Calculated properties

rev-vdW-DF2 run on surface reaction Ru(acac)2(CO)2* -> Ru(acac)(CO)2* + acac* on the (10-15) surface of Ru precovered with 5.9 CO per nm², 1.69 nm² cell, acac: acetylacetonate (remark: DFT didn't follow the whole path) finished: TS Ru···O distance (bond cleavage) = 4.38 angstrom, ν‡ (magnitude of the imaginary frequency, fixed slab) = 69 cm^-1, net adsorbate charge at the transition state from Bader analysis = -0.82 e, ΔZPE‡ (forward) = -0.09 eV